DFT results

With r2SCAN+U, we obtain for TlUGeO5 (space group C2/c, monoclinic) an enthalpy of formation of -2.4 eV per atom.